{"formula": "PtPd9Ag2", "sg": "P4/mmm", "case": "point defect Zn_Ag, substitution level 1/4", "xc": "SevenNet-l3i5 (machine-learned potential)", "substitutional energy [eV]": -1.29}
{"formula": "CsHSe", "sg": "R3m", "case": "point defect Te_Se, substitution level 1/16", "xc": "r²SCAN", "substitutional energy [eV]": 0.55}
{"formula": "M-type LuTaO4", "case": "point defect Pd_Lu, substitution level 1/4", "xc": "r²SCAN", "substitutional energy [eV]": 10.75}
{"formula": "MgCd2HgS4", "sg": "I-42m", "case": "point defect Br_S, substitution level 1/16", "xc": "vdW-DF3-opt1", "remark": "doubtful: it includes the strain energy of another functional's geometry", "substitutional energy [eV]": 0.42}
{"formula": "Pd3AuSb8", "sg": "R-3", "case": "In substituting for Sb (next to 1 Au, 2 Pd and 1 Sb), 1 in 16", "xc": "GGA-PBEsol", "substitutional energy [eV]": 0.27}
{"formula": "Ba2LaAg5S6", "sg": "C2/m", "case": "point defect Br_S (next to 5 Ag), substitution level 1/12", "xc": "SevenNet-l3i5+D3(BJ) (machine-learned potential)", "substitutional energy [eV]": -0.09}
{"formula": "A15 Nb3Al", "case": "point defect Sb_Al, substitution level 1/8", "xc": "PET-OMat-S (machine-learned potential)", "substitutional energy [eV]": -0.44}
{"formula": "Au3In4Bi3", "sg": "P3m1", "case": "point defect Cu_Au (next to 3 Au and 4 In), substitution level 1/9", "xc": "HSE06", "substitutional energy [eV]": 0.30}